Relaxed structures from a DFT study of the reaction N-H* + SiCl4 → N-SiCl3* + HCl (first ligand exchange) on TiN(111), with a full layer of NH in the places of the next N

They can include metastable forms and reference structures, such as a clean host or a free molecule. Learned potentials proposed many of the starting structures, and made any amorphous part.

A slab (Cl4H12N48O12SiTi48), relaxed in r2SCAN+rVV10 with the first 48 atoms held:
125
Lattice="10.3475 0 0 -5.1737 8.9612 0 0 0 27.5" pbc="T T F"
O 1.725 0 6
O 6.898 0 6
O -0.862 1.494 6
O 4.311 1.494 6
O 1.725 2.987 6
O 6.898 2.987 6
O -0.862 4.481 6
O 4.311 4.481 6
O -3.449 5.974 6
O 1.725 5.974 6
O -0.862 7.468 6
O 4.312 7.468 6
Ti 3.449 0 6.95
Ti 8.623 0 6.95
Ti 0.862 1.494 6.95
Ti 6.036 1.494 6.95
Ti -1.725 2.987 6.95
Ti 3.449 2.987 6.95
Ti 0.862 4.481 6.95
Ti 6.036 4.481 6.95
Ti -1.725 5.974 6.95
Ti 3.449 5.974 6.95
Ti -4.311 7.468 6.95
Ti 0.862 7.468 6.95
N 0 0 8.169
N 5.174 0 8.169
N 2.587 1.494 8.169
N 7.761 1.494 8.169
N 0 2.987 8.169
N 5.174 2.987 8.169
N -2.587 4.481 8.169
N 2.587 4.481 8.169
N 0 5.974 8.169
N 5.174 5.974 8.169
N -2.587 7.468 8.169
N 2.587 7.468 8.169
Ti 1.725 0 9.389
Ti 6.898 0 9.389
Ti -0.862 1.494 9.389
Ti 4.311 1.494 9.389
Ti 1.725 2.987 9.389
Ti 6.898 2.987 9.389
Ti -0.862 4.481 9.389
Ti 4.311 4.481 9.389
Ti -3.449 5.974 9.389
Ti 1.725 5.974 9.389
Ti -0.862 7.468 9.389
Ti 4.312 7.468 9.389
N 3.449 0 10.611
N 8.623 0 10.611
N 0.862 1.494 10.611
N 6.036 1.493 10.611
N -1.724 2.988 10.61
N 3.449 2.987 10.61
N 0.862 4.481 10.61
N 6.037 4.481 10.61
N -1.724 5.975 10.611
N 3.449 5.974 10.611
N -4.311 7.468 10.611
N 0.863 7.468 10.611
Ti 0.001 0.001 11.835
Ti 5.173 0 11.835
Ti 2.587 1.494 11.834
Ti 7.762 1.494 11.834
Ti 0 2.987 11.834
Ti 5.174 2.988 11.833
Ti -2.587 4.482 11.834
Ti 2.587 4.481 11.833
Ti 0 5.975 11.835
Ti 5.175 5.974 11.834
Ti -2.586 7.469 11.836
Ti 2.588 7.468 11.835
N 6.898 2.988 13.05
N 1.725 0 13.054
N -0.862 1.493 13.052
N 4.311 1.492 13.05
N 1.724 2.986 13.051
N -0.862 4.481 13.051
N 4.312 4.48 13.051
N -3.449 5.974 13.053
N 1.724 5.975 13.051
N -0.862 7.468 13.055
N 4.312 7.468 13.051
N 1.725 8.96 13.051
Ti 3.449 0.001 14.29
Ti 8.624 0.004 14.285
Ti 0.862 1.494 14.287
Ti 6.037 1.495 14.279
Ti -1.723 2.99 14.283
Ti 3.451 2.986 14.281
Ti 0.863 4.481 14.283
Ti 6.036 4.481 14.287
Ti -1.724 5.975 14.288
Ti 3.45 5.973 14.282
Ti 0.863 7.469 14.291
Ti 6.035 7.467 14.284
N 2.587 4.478 15.349
N 5.177 0.003 15.354
N 10.346 0 15.358
N 2.588 1.495 15.36
N 7.76 1.495 15.352
N 0.001 2.989 15.356
N 5.174 2.986 15.356
N -2.586 4.48 15.357
N 0.002 5.973 15.357
N 5.172 5.975 15.358
N -2.588 7.467 15.358
N 2.586 7.466 15.351
H 5.184 0.014 16.368
H 2.586 1.519 16.375
H 7.739 1.51 16.365
H -0.001 2.99 16.371
H 5.173 2.97 16.37
H 2.578 4.475 16.362
H 7.76 4.476 16.372
H 0.004 5.966 16.372
H 5.171 5.97 16.373
H -2.6 7.465 16.372
H 2.63 7.464 16.363
H -5.169 8.953 16.373
Cl 8.225 0.02 18.685
Cl 2.556 5.715 18.759
Cl -0.025 7.779 18.82
Si 1.885 7.503 19.428
Cl 1.959 7.537 21.449

A slab (Cl4H12N48O12SiTi48), relaxed in r2SCAN+rVV10 with the first 48 atoms held:
125
Lattice="10.3475 0 0 -5.1737 8.9612 0 0 0 27.5" pbc="T T F"
O 1.725 0 6
O 6.898 0 6
O -0.862 1.494 6
O 4.312 1.494 6
O 1.725 2.987 6
O 6.898 2.987 6
O -0.862 4.481 6
O 4.312 4.481 6
O -3.449 5.974 6
O 1.725 5.974 6
O -0.862 7.468 6
O 4.312 7.468 6
Ti 3.449 0 6.95
Ti 8.623 0 6.95
Ti 0.862 1.494 6.95
Ti 6.036 1.494 6.95
Ti -1.725 2.987 6.95
Ti 3.449 2.987 6.95
Ti 0.862 4.481 6.95
Ti 6.036 4.481 6.95
Ti -1.725 5.974 6.95
Ti 3.449 5.974 6.95
Ti -4.312 7.468 6.95
Ti 0.862 7.468 6.95
N 0 0 8.17
N 5.174 0 8.17
N 2.587 1.494 8.17
N 7.761 1.494 8.17
N 0 2.987 8.17
N 5.174 2.987 8.17
N -2.587 4.481 8.17
N 2.587 4.481 8.17
N 0 5.974 8.17
N 5.174 5.974 8.17
N -2.587 7.468 8.17
N 2.587 7.468 8.17
Ti 1.725 0 9.389
Ti 6.898 0 9.389
Ti -0.862 1.494 9.389
Ti 4.312 1.494 9.389
Ti 1.725 2.987 9.389
Ti 6.898 2.987 9.389
Ti -0.862 4.481 9.389
Ti 4.312 4.481 9.389
Ti -3.449 5.974 9.389
Ti 1.725 5.974 9.389
Ti -0.862 7.468 9.389
Ti 4.312 7.468 9.389
N 3.449 0 10.611
N 8.624 0.001 10.611
N 0.863 1.494 10.61
N 6.036 1.494 10.612
N -1.724 2.988 10.611
N 3.45 2.987 10.611
N 0.863 4.481 10.612
N 6.036 4.481 10.61
N -1.724 5.974 10.611
N 3.45 5.975 10.612
N -4.311 7.468 10.611
N 0.863 7.468 10.61
Ti 0.002 0 11.834
Ti 5.174 0.001 11.834
Ti 2.587 1.494 11.834
Ti 7.761 1.494 11.834
Ti 0.001 2.988 11.835
Ti 5.176 2.989 11.834
Ti -2.587 4.481 11.834
Ti 2.587 4.48 11.836
Ti 0.001 5.975 11.835
Ti 5.176 5.974 11.835
Ti -2.587 7.468 11.834
Ti 2.587 7.47 11.835
N 1.725 -0.001 13.053
N 6.898 0.001 13.052
N -0.862 1.494 13.051
N 4.312 1.493 13.052
N 1.724 2.988 13.053
N 6.898 2.986 13.052
N -0.862 4.481 13.052
N 4.312 4.48 13.051
N -3.449 5.974 13.053
N 1.724 5.973 13.052
N -0.863 7.468 13.051
N 4.312 7.467 13.051
Ti 8.625 0.004 14.283
Ti 0.865 1.497 14.284
Ti 6.037 1.491 14.289
Ti -1.723 2.99 14.283
Ti 3.451 2.986 14.284
Ti 0.864 4.483 14.29
Ti 6.036 4.48 14.284
Ti -1.727 5.974 14.284
Ti 3.45 5.975 14.284
Ti -4.313 7.47 14.29
Ti 0.862 7.467 14.283
Ti -1.725 8.96 14.285
N 2.588 7.469 15.349
N -0.001 0.002 15.356
N 2.588 1.494 15.356
N 7.763 1.494 15.356
N 0 2.988 15.358
N 5.174 2.987 15.358
N -2.587 4.481 15.357
N 2.589 4.481 15.355
N -0.001 5.975 15.355
N 5.173 5.973 15.356
N -2.587 7.468 15.359
N -0.001 8.959 15.356
H -0.008 0.018 16.37
H 2.589 1.493 16.371
H 7.779 1.495 16.37
H -0.004 2.983 16.373
H 5.174 2.987 16.373
H 2.606 4.478 16.369
H 7.76 4.477 16.371
H -0.011 5.991 16.369
H 5.168 5.959 16.37
H -2.582 7.468 16.374
H 2.586 7.472 16.362
H -0.008 8.946 16.37
Cl 6.807 0.158 18.723
Cl 1.632 5.816 18.716
Cl 4.493 7.467 18.721
Si 2.586 7.466 19.397
Cl 2.585 7.461 21.419

A slab (Cl3H11N48O12SiTi48), relaxed in r2SCAN+rVV10 with the first 48 atoms held:
123
Lattice="10.3475 0 0 -5.1737 8.9612 0 0 0 27.5" pbc="T T F"
O 1.725 0 6
O 6.898 0 6
O -0.862 1.494 6
O 4.311 1.494 6
O 1.725 2.987 6
O 6.898 2.987 6
O -0.862 4.481 6
O 4.311 4.481 6
O -3.449 5.974 6
O 1.725 5.974 6
O -0.862 7.468 6
O 4.312 7.468 6
Ti 3.449 0 6.95
Ti 8.623 0 6.95
Ti 0.862 1.494 6.95
Ti 6.036 1.494 6.95
Ti -1.725 2.987 6.95
Ti 3.449 2.987 6.95
Ti 0.862 4.481 6.95
Ti 6.036 4.481 6.95
Ti -1.725 5.974 6.95
Ti 3.449 5.974 6.95
Ti -4.311 7.468 6.95
Ti 0.862 7.468 6.95
N 0 0 8.169
N 5.174 0 8.169
N 2.587 1.494 8.169
N 7.761 1.494 8.169
N 0 2.987 8.169
N 5.174 2.987 8.169
N -2.587 4.481 8.169
N 2.587 4.481 8.169
N 0 5.974 8.169
N 5.174 5.974 8.169
N -2.587 7.468 8.169
N 2.587 7.468 8.169
Ti 1.725 0 9.389
Ti 6.898 0 9.389
Ti -0.862 1.494 9.389
Ti 4.311 1.494 9.389
Ti 1.725 2.987 9.389
Ti 6.898 2.987 9.389
Ti -0.862 4.481 9.389
Ti 4.311 4.481 9.389
Ti -3.449 5.974 9.389
Ti 1.725 5.974 9.389
Ti -0.862 7.468 9.389
Ti 4.312 7.468 9.389
N 3.452 0 10.609
N 0.861 1.491 10.609
N 6.035 1.495 10.61
N 3.448 2.99 10.609
N 8.622 2.985 10.609
N 0.862 4.48 10.61
N 6.034 4.484 10.608
N -1.721 5.975 10.608
N 3.447 5.978 10.613
N -4.31 7.468 10.609
N 0.866 7.468 10.612
N 3.447 8.958 10.612
Ti 5.18 -0.001 11.837
Ti 2.588 1.494 11.82
Ti 7.759 1.488 11.836
Ti -0.002 2.983 11.828
Ti 5.173 2.992 11.826
Ti -2.586 4.482 11.82
Ti 2.585 4.487 11.839
Ti 0.006 5.977 11.836
Ti 5.17 5.978 11.837
Ti -2.582 7.469 11.827
Ti 5.169 8.957 11.836
Ti 2.588 7.469 11.851
N 1.725 0 13.042
N 4.311 1.494 13.042
N 1.724 2.987 13.043
N 6.899 2.987 13.042
N -0.863 4.48 13.042
N -3.449 5.974 13.042
N 9.481 1.487 13.053
N 4.308 4.487 13.053
N 1.728 5.981 13.066
N -0.855 7.468 13.053
N 4.304 7.467 13.065
N 1.728 8.955 13.066
Ti 8.631 0.015 14.305
Ti 0.866 1.5 14.279
Ti 6.038 1.49 14.275
Ti -1.721 2.992 14.279
Ti 3.455 2.984 14.278
Ti 0.864 4.485 14.278
Ti 6.035 4.476 14.278
Ti -1.73 5.976 14.278
Ti 3.456 5.965 14.307
Ti 0.85 7.467 14.306
Ti 6.032 7.469 14.275
Ti -1.729 8.958 14.279
N 0.013 0.011 15.339
N 5.159 0.006 15.34
N 2.587 1.494 15.347
N 7.764 1.51 15.34
N 0.003 2.993 15.347
N 5.176 2.983 15.347
N -2.588 4.481 15.347
N 2.59 4.465 15.339
N -0.015 5.968 15.34
N 5.186 5.965 15.34
N -2.593 7.468 15.347
N 2.587 7.468 15.522
H 5.144 0.053 16.353
H 2.59 1.492 16.361
H 7.728 1.541 16.353
H 0.002 2.994 16.362
H 5.181 2.977 16.362
H 2.558 4.427 16.352
H 7.758 4.479 16.362
H -0.029 5.924 16.354
H 5.234 5.978 16.353
H -2.599 7.467 16.363
H -5.114 8.96 16.352
Si 2.586 7.469 17.185
Cl 6.83 0.11 18.134
Cl 1.666 5.861 18.134
Cl 4.439 7.475 18.133

A slab (Cl3H11N48O12SiTi48), relaxed in r2SCAN+rVV10 with the first 48 atoms held:
123
Lattice="10.3475 0 0 -5.1737 8.9612 0 0 0 27.5" pbc="T T F"
O 1.725 0 6
O 6.898 0 6
O -0.862 1.494 6
O 4.311 1.494 6
O 1.725 2.987 6
O 6.898 2.987 6
O -0.862 4.481 6
O 4.311 4.481 6
O -3.449 5.974 6
O 1.725 5.974 6
O -0.862 7.468 6
O 4.312 7.468 6
Ti 3.449 0 6.95
Ti 8.623 0 6.95
Ti 0.862 1.494 6.95
Ti 6.036 1.494 6.95
Ti -1.725 2.987 6.95
Ti 3.449 2.987 6.95
Ti 0.862 4.481 6.95
Ti 6.036 4.481 6.95
Ti -1.725 5.974 6.95
Ti 3.449 5.974 6.95
Ti -4.311 7.468 6.95
Ti 0.862 7.468 6.95
N 0 0 8.169
N 5.174 0 8.169
N 2.587 1.494 8.169
N 7.761 1.494 8.169
N 0 2.987 8.169
N 5.174 2.987 8.169
N -2.587 4.481 8.169
N 2.587 4.481 8.169
N 0 5.974 8.169
N 5.174 5.974 8.169
N -2.587 7.468 8.169
N 2.587 7.468 8.169
Ti 1.725 0 9.389
Ti 6.898 0 9.389
Ti -0.862 1.494 9.389
Ti 4.311 1.494 9.389
Ti 1.725 2.987 9.389
Ti 6.898 2.987 9.389
Ti -0.862 4.481 9.389
Ti 4.311 4.481 9.389
Ti -3.449 5.974 9.389
Ti 1.725 5.974 9.389
Ti -0.862 7.468 9.389
Ti 4.312 7.468 9.389
N 3.453 0 10.609
N 0.861 1.491 10.609
N 6.035 1.495 10.609
N 3.448 2.99 10.609
N 8.621 2.984 10.609
N 0.861 4.479 10.61
N 6.034 4.484 10.608
N -1.721 5.975 10.608
N 3.447 5.978 10.613
N -4.309 7.468 10.609
N 0.866 7.468 10.612
N 3.447 8.958 10.612
Ti 5.181 0 11.837
Ti 2.588 1.494 11.82
Ti 7.758 1.488 11.836
Ti -0.003 2.982 11.829
Ti 5.173 2.993 11.826
Ti -2.586 4.482 11.819
Ti 2.584 4.488 11.839
Ti 0.007 5.976 11.837
Ti 5.17 5.979 11.837
Ti -2.581 7.469 11.828
Ti 2.588 7.469 11.85
Ti 5.169 8.956 11.836
N 1.726 0 13.043
N 4.311 1.495 13.043
N 1.723 2.985 13.043
N 6.897 2.989 13.042
N -0.863 4.479 13.043
N -3.447 5.974 13.043
N 9.48 1.485 13.052
N 4.307 4.489 13.052
N 1.727 5.979 13.066
N -0.854 7.468 13.052
N 4.306 7.467 13.065
N 1.727 8.957 13.065
Ti 8.629 0.012 14.297
Ti 0.865 1.496 14.281
Ti 6.036 1.492 14.282
Ti -1.725 2.99 14.28
Ti 3.451 2.987 14.279
Ti 0.863 4.482 14.284
Ti 6.034 4.48 14.279
Ti -1.726 5.975 14.279
Ti 3.454 5.969 14.299
Ti -4.312 7.469 14.281
Ti 0.854 7.467 14.297
Ti -1.725 8.959 14.28
N 0.016 0.002 15.339
N 5.164 0.013 15.34
N 2.587 1.494 15.346
N 7.754 1.51 15.34
N -0.002 2.985 15.348
N 5.172 2.991 15.348
N -2.588 4.481 15.346
N 2.581 4.466 15.339
N -0.01 5.961 15.339
N 5.19 5.973 15.339
N -2.583 7.468 15.349
N 2.587 7.468 15.526
H 0.027 0.031 16.353
H 5.133 0.009 16.354
H 2.59 1.492 16.36
H 7.773 1.533 16.354
H -0.004 2.984 16.363
H 5.176 2.986 16.363
H 2.602 4.439 16.353
H 7.758 4.48 16.361
H 5.202 5.944 16.353
H -0.043 5.969 16.353
H -2.588 7.466 16.364
Si 2.586 7.467 17.192
Cl 8.686 0.107 18.151
Cl 3.511 5.866 18.151
Cl 0.737 7.469 18.152

A slab (Cl3H11N48O12SiTi48), relaxed in r2SCAN+rVV10 with the first 48 atoms held:
123
Lattice="10.3475 0 0 -5.1737 8.9612 0 0 0 27.5" pbc="T T F"
O 1.725 0 6
O 6.898 0 6
O -0.862 1.494 6
O 4.312 1.494 6
O 1.725 2.987 6
O 6.898 2.987 6
O -0.862 4.481 6
O 4.312 4.481 6
O -3.449 5.974 6
O 1.725 5.974 6
O -0.862 7.468 6
O 4.312 7.468 6
Ti 3.449 0 6.95
Ti 8.623 0 6.95
Ti 0.862 1.494 6.95
Ti 6.036 1.494 6.95
Ti -1.725 2.987 6.95
Ti 3.449 2.987 6.95
Ti 0.862 4.481 6.95
Ti 6.036 4.481 6.95
Ti -1.725 5.974 6.95
Ti 3.449 5.974 6.95
Ti -4.312 7.468 6.95
Ti 0.862 7.468 6.95
N 0 0 8.17
N 5.174 0 8.17
N 2.587 1.494 8.17
N 7.761 1.494 8.17
N 0 2.987 8.17
N 5.174 2.987 8.17
N -2.587 4.481 8.17
N 2.587 4.481 8.17
N 0 5.974 8.17
N 5.174 5.974 8.17
N -2.587 7.468 8.17
N 2.587 7.468 8.17
Ti 1.725 0 9.389
Ti 6.898 0 9.389
Ti -0.862 1.494 9.389
Ti 4.312 1.494 9.389
Ti 1.725 2.987 9.389
Ti 6.898 2.987 9.389
Ti -0.862 4.481 9.389
Ti 4.312 4.481 9.389
Ti -3.449 5.974 9.389
Ti 1.725 5.974 9.389
Ti -0.862 7.468 9.389
Ti 4.312 7.468 9.389
N 3.452 0 10.61
N 0.861 1.492 10.609
N 6.036 1.495 10.611
N 3.449 2.99 10.609
N 8.622 2.985 10.61
N 0.862 4.48 10.612
N 6.034 4.484 10.609
N -1.721 5.975 10.609
N 3.448 5.978 10.614
N -4.31 7.468 10.611
N 0.866 7.468 10.613
N 3.448 8.958 10.613
Ti 2.587 1.495 11.822
Ti 7.76 1.488 11.837
Ti -0.002 2.983 11.829
Ti 5.173 2.993 11.828
Ti -2.587 4.482 11.821
Ti 2.586 4.487 11.838
Ti 0.006 5.977 11.838
Ti 5.171 5.978 11.837
Ti -2.582 7.468 11.828
Ti 0.006 8.96 11.837
Ti 5.17 8.958 11.837
Ti 2.587 7.47 11.851
N 1.725 0 13.043
N 4.311 1.493 13.042
N 1.725 2.987 13.043
N 6.899 2.987 13.043
N -0.863 4.481 13.043
N -3.449 5.974 13.044
N 9.482 1.487 13.054
N 4.308 4.487 13.054
N 1.729 5.981 13.066
N -0.855 7.468 13.054
N 4.304 7.468 13.066
N 1.729 8.955 13.067
Ti 8.631 0.014 14.306
Ti 0.865 1.5 14.279
Ti 6.038 1.49 14.276
Ti -1.72 2.992 14.279
Ti 3.454 2.985 14.279
Ti 0.865 4.485 14.277
Ti 6.036 4.476 14.28
Ti -1.73 5.976 14.279
Ti 3.456 5.964 14.307
Ti 0.85 7.467 14.306
Ti 6.033 7.469 14.276
Ti -1.729 8.959 14.28
N 0.013 0.011 15.341
N 5.159 0.006 15.341
N 2.588 1.494 15.348
N 7.764 1.51 15.341
N 0.003 2.993 15.348
N 5.177 2.982 15.348
N -2.587 4.481 15.348
N 2.59 4.465 15.34
N -0.015 5.969 15.341
N 5.187 5.964 15.341
N -2.592 7.468 15.348
N 2.587 7.468 15.523
H 5.147 0.052 16.354
H 2.588 1.493 16.363
H 7.729 1.542 16.354
H 0.004 2.995 16.363
H 5.179 2.975 16.363
H 2.555 4.43 16.353
H 7.759 4.479 16.363
H -0.028 5.92 16.354
H 5.233 5.978 16.354
H -2.596 7.468 16.363
H -5.113 8.958 16.354
Si 2.587 7.468 17.185
Cl 6.831 0.108 18.136
Cl 1.664 5.862 18.135
Cl 4.439 7.471 18.135

A slab (Cl3H11N48O12SiTi48), relaxed in r2SCAN+rVV10 with the first 48 atoms held:
123
Lattice="10.3475 0 0 -5.1737 8.9612 0 0 0 27.5" pbc="T T F"
O 1.725 0 6
O 6.898 0 6
O -0.862 1.494 6
O 4.311 1.494 6
O 1.725 2.987 6
O 6.898 2.987 6
O -0.862 4.481 6
O 4.311 4.481 6
O -3.449 5.974 6
O 1.725 5.974 6
O -0.862 7.468 6
O 4.312 7.468 6
Ti 3.449 0 6.95
Ti 8.623 0 6.95
Ti 0.862 1.494 6.95
Ti 6.036 1.494 6.95
Ti -1.725 2.987 6.95
Ti 3.449 2.987 6.95
Ti 0.862 4.481 6.95
Ti 6.036 4.481 6.95
Ti -1.725 5.974 6.95
Ti 3.449 5.974 6.95
Ti -4.311 7.468 6.95
Ti 0.862 7.468 6.95
N 0 0 8.169
N 5.174 0 8.169
N 2.587 1.494 8.169
N 7.761 1.494 8.169
N 0 2.987 8.169
N 5.174 2.987 8.169
N -2.587 4.481 8.169
N 2.587 4.481 8.169
N 0 5.974 8.169
N 5.174 5.974 8.169
N -2.587 7.468 8.169
N 2.587 7.468 8.169
Ti 1.725 0 9.389
Ti 6.898 0 9.389
Ti -0.862 1.494 9.389
Ti 4.311 1.494 9.389
Ti 1.725 2.987 9.389
Ti 6.898 2.987 9.389
Ti -0.862 4.481 9.389
Ti 4.311 4.481 9.389
Ti -3.449 5.974 9.389
Ti 1.725 5.974 9.389
Ti -0.862 7.468 9.389
Ti 4.312 7.468 9.389
N 3.453 0 10.61
N 0.86 1.491 10.609
N 6.035 1.495 10.611
N 3.448 2.99 10.609
N 8.621 2.984 10.61
N 0.861 4.479 10.611
N 6.034 4.484 10.609
N -1.721 5.974 10.61
N 3.447 5.978 10.614
N -4.309 7.468 10.61
N 0.866 7.468 10.612
N 3.448 8.958 10.613
Ti 2.587 1.494 11.82
Ti 7.758 1.487 11.837
Ti -0.003 2.982 11.829
Ti 5.172 2.994 11.828
Ti -2.588 4.482 11.82
Ti 2.585 4.487 11.838
Ti 0.007 5.976 11.838
Ti 5.17 5.98 11.837
Ti -2.581 7.468 11.828
Ti 2.587 7.469 11.848
Ti 0.008 8.96 11.837
Ti 5.17 8.956 11.837
N 1.727 -0.001 13.043
N 4.311 1.495 13.043
N 1.723 2.985 13.043
N 6.897 2.988 13.043
N -0.863 4.479 13.043
N -3.447 5.974 13.044
N 9.481 1.486 13.052
N 4.307 4.488 13.053
N 1.727 5.979 13.065
N -0.854 7.468 13.053
N 4.306 7.467 13.065
N 1.727 8.957 13.066
Ti 8.629 0.01 14.297
Ti 0.864 1.496 14.279
Ti 6.036 1.493 14.283
Ti -1.724 2.988 14.279
Ti 3.451 2.987 14.278
Ti 0.863 4.482 14.282
Ti 6.035 4.481 14.28
Ti -1.726 5.974 14.28
Ti 3.454 5.967 14.299
Ti -4.312 7.469 14.283
Ti 0.854 7.467 14.297
Ti -1.725 8.96 14.28
N 0.017 0.003 15.339
N 5.164 0.013 15.339
N 2.588 1.493 15.346
N 7.754 1.509 15.341
N -0.001 2.984 15.348
N 5.172 2.99 15.348
N -2.587 4.48 15.347
N 2.581 4.465 15.338
N -0.009 5.961 15.341
N 5.19 5.973 15.341
N -2.583 7.468 15.349
N 2.588 7.468 15.527
H 0.029 0.031 16.352
H 5.133 0.011 16.353
H 2.587 1.494 16.361
H 7.778 1.53 16.355
H -0.004 2.987 16.363
H 5.172 2.988 16.363
H 2.597 4.438 16.352
H 7.76 4.478 16.361
H 5.2 5.944 16.355
H -0.041 5.967 16.355
H -2.583 7.468 16.364
Si 2.588 7.467 17.192
Cl 8.7 0.099 18.152
Cl 3.497 5.857 18.152
Cl 0.739 7.484 18.152
